monoclinic (P21/c) Hf$_{0.5}$Zr$_{0.5}$O$_{2}$ with Gd on 12.5% and Ti on 6.25% of cation sites and compensating vacancies on 3.12% of O sites, cell and ions relaxed to zero stress, single Hf$_{13}$Zr$_{13}$Gd$_{4}$Ti$_{2}$O$_{62}$ SQS cell; r2SCAN+rVV10; average low-frequency dielectric constant at constant strain 19.9; lowest principal static dielectric constant at constant strain 15.9; ε$_{2}$^S (static, ε$_{1}$^S ≤ ε$_{2}$^S ≤ ε$_{3}$^S, principal values) 20.3; largest principal static relative permittivity ε^S 23.6
clean Si(001)-2×1, with its top layer of Ge, reaction Te (adatom) + Ge (top layer) → Te (top layer) + Ge (adatom) (incorporation of an adatom), 2.36 nm² cell; r2SCAN+rVV10 (remark: includes a rearrangement of the surface); change in the cell's outward dipole (with Te in the top layer, and the Ge atom that it displaced as an adatom nearby, from the slab with Te as an adatom) 0.06 e Å